Calculated properties

- Li2ScMnS4 [P2/m], Ti substituting for Sc, 1 in 4: HSE06 density of states within about 0.4 eV of the Fermi level 0.111 states/eV per atom, spin polarisation near the Fermi level 99.95 %, net spin moment of the cell 17 μB, largest spin moment on one atom 4.184 μB
- cobalt pyroarsenate [P1, no. 1], neutral F at an interstitial site, 33-atom cell, from the pure elements: r2SCAN (remark: not the ground state; doubtful: it includes the strain energy of another functional's geometry) formation energy -1.55 eV
- CoPS [P21/c], (100) surface, 10.7 Å film: vdW-DF3-opt1 electron affinity 4.94 eV
- BaSr2Cu [R3m]: r2SCAN+SOC density of states within about 0.4 eV of the Fermi level 1.005 states/eV per atom
- BaAgBi [P6<sub>3</sub>/mmc, no. 194], substitutional Cs impurity at the Ba site, 1 in 8: HSE06 (remark: doubtful: it includes the strain energy of another functional's geometry) substitution energy 2.02 eV
- Ta3AlC2 [P63/mmc], Bi substituting for Al, 1 in 8: r2SCAN+SOC density of states within about 0.4 eV of the Fermi level 0.253 states/eV per atom
- Li2TeS3 [P21/c], (001) surface, 7.7 Å film: rMS-RPBEl (remark: doubtful: it includes the strain energy of another functional's geometry) surface energy 0.07 J/m2
- Bi<sub>5</sub>SbSe<sub>3</sub>Te<sub>6</sub> [Cm, no. 8]: r2SCAN+D3(BJ) mean spacing of the layers 10.35 Å
- ScHf4N4 [I4/m], (001) surface, 4.5 Å film: r2SCAN+D3(BJ)-ATM+SOC (remark: doubtful: it includes the strain energy of another functional's geometry) surface energy 1.89 J/m2
- tetragonal PdO [P42/mmc], neutral Li interstitial, 32-atom cell, O-rich: r2SCAN formation energy -0.65 eV
- Sc<sub>4</sub>OsCl<sub>4</sub> [C2/c, no. 15]: OFR2 (remark: doubtful: it includes the strain energy of another functional's geometry) formation energy -1.60 eV/atom
- PtAu3 [Pmmm], (110) surface, 4.6 Å film: HSE06 calculated band gap 0.00 eV
- SrPtSb [P-6m2, no. 187], (11-20)-oriented surface, 9.0 Å film: PET-MAD-S 1.6 (machine-learned potential) surface energy 0.90 J/m2
- LiLuSTe [P3m1, no. 156], (11-20)-oriented surface, 8.2 Å film: HSE06 surface energy 0.55 J/m2
- Hf4CuGaC2 [P-6m2], neutral Hf vacancy (site 1 of 2), 32-atom cell: PBEsol density of states within about 0.4 eV of the Fermi level 0.583 states/eV per atom
- PdCuIn<sub>4</sub> [I422, no. 97]: EV93 calculated band gap 0.00 eV
- CaCuIn [P-62m], (10-10) surface, 12.7 Å film: LDA work function 2.99 eV
- Zn<sub>3</sub>Cd<sub>5</sub>Te<sub>8</sub> [P1, no. 1]: r2SCAN calculated band gap 1.41 eV
- Sc2Te [C2/m]: PBEsol (remark: without LO-TO splitting) highest zone-center phonon 254 cm-1
- BaCaCdSb<sub>2</sub> [Cmc2<sub>1</sub>, no. 36], (100)-oriented surface, 4.7 Å film: HSE06 calculated band gap 1.34 eV
- Ag3Cu4 [I4/mmm]: LDA calculated band gap 0.00 eV
- TlInCuCl<sub>2</sub>Br<sub>2</sub> [Cmcm, no. 63]: PBEsol (remark: doubtful: the cell and its end members may not have kept one structure) energy of mixing from Tl2CuCl2Br2 and In2CuCl2Br2 in the I4/mmm structure -2.385 meV/atom
- LaAgSb<sub>2</sub> [P4/nmm, no. 129], (100)-oriented surface, 8.8 Å film: r2SCAN+D3(BJ) (remark: doubtful: it includes the strain energy of another functional's geometry) surface energy 1.09 J/m2
- distrontium cuprate [Immm, no. 71], substitutional Re impurity at the Sr site, 1 in 10: MACE-MPA-0 (machine-learned potential) substitution energy 4.09 eV
- LaCu<sub>3</sub>Ni<sub>2</sub> [P6/mmm, no. 191]: MACE-MPA-0 (machine-learned potential) volume 15.3 Å³/atom
- enargite-type Cu<sub>3</sub>SbS<sub>4</sub>, substitutional Bi impurity at the Cu site (site 1 of 2), 1 in 12: HSE06 substitution energy 1.34 eV
- ZrSHBr [R3m, no. 160], 2D slab, 1 layer: vdW-DF3-opt1 (remark: doubtful) electron affinity 4.77 eV
- Fe<sub>2</sub>Pt<sub>3</sub>Ni<sub>3</sub> [Pmmm, no. 47], neutral Ni-on-Fe antisite, 32-atom cell, from the pure elements: r2SCAN+rVV10 (remark: doubtful: it includes the strain energy of another functional's geometry) formation energy 0.72 eV
- SnWMoS6 [Cm]: rev-vdW-DF2 (remark: doubtful) hole mass (harmonic mean over directions) 1.300 m_e
- Zn<sub>5</sub>S<sub>3</sub>Se<sub>2</sub> [Imm2, no. 44], (100)-oriented surface, 7.7 Å film: N12 calculated smallest direct gap 2.492 eV
- NbCr<sub>2</sub>Se<sub>6</sub>, neutral Se vacancy (next to 1 Cr and 2 Nb) in a sheet, 27-atom cell: r2SCAN (remark: doubtful) work function 5.35 eV
- InGa4P2As3 [I-4m2], (100) surface, 8.0 Å film: PBEsol calculated smallest direct gap 1.185 eV